[r²SCAN] NiSc3(210) surface (Pnma, No. 62), non-spin-polarized: surface energy = 1.45 J/m²
[r²SCAN] Ba3TeO6 (barium orthotellurate) (P-1, No. 2): electron self-trapping energy = 1.08 eV, depth of the self-trapped electron's level = 2.61 eV, self-trapping energy of an electron on a metal or metalloid = 1.08 eV
[RPBE] Pd4S (tetrapalladium sulfide) (I4/mmm, No. 139) (remark: on (211)): potential of zero charge in RPBE = 0.06 V, double layer's capacitance in RPBE = 14.3 μF/cm²
[r2SCAN+rVV10] Cd5Hg5Te2S8 (P-4, No. 81): volume = 26.9 Å³ per atom
[r²SCAN] Ni29Al5P5 (Pmmm), (001) surface: surface energy = 1.88 J/m²
[r2SCAN+rVV10] Pt3In2P2 (R-3m), (11-20) surface: surface energy = 1.28 J/m²
[r²SCAN] Pt3Si(110) surface (C2/m, No. 12): work function = 5.42 eV
[r2SCAN+rVV10] Cd2Li2PCl3 (P-4m2, No. 115): density = 3.41 g/cm³, cohesive energy = 3.00 eV/atom
[r²SCAN] W16O49(110) surface (P1, No. 1) (remark: may be polar): surface energy = 0.57 J/m²
[r²SCAN] Cr3BO6 (Pnma, No. 62): calculated band gap = 2.29 eV
[r²SCAN] Sn18Pb8NaHTe27 (Cm, No. 8), non-spin-polarized: volume = 33.2 Å³ per atom
[r²SCAN] PtTe (P63/mmc), (21-30) surface (remark: perhaps lowered by a distortion): surface energy = 0.36 J/m²
[r²SCAN] V3Mn4Al (Pmmm): formation energy = -0.29 eV per atom
[r2SCAN+rVV10] Nd5B4C4S5 (Cmce, No. 64): density = 5.50 g/cm³, energy above competing phases = 10 meV/atom, states at Fermi level = 0.07 per eV per atom
[r2SCAN+rVV10] Cd3K2Te4(321) surface (Pnma, No. 62) (remark: perhaps lowered by a distortion): surface energy = 0.40 J/m²
[r²SCAN] AlAu4Cr(110) surface (Pmmm, No. 47), slab: large: adsorption energy of H by r2SCAN = -0.08 eV, adsorption energy of CO by r2SCAN = -1.05 eV, adsorption energy of H less that of CO by r2SCAN = 0.96 eV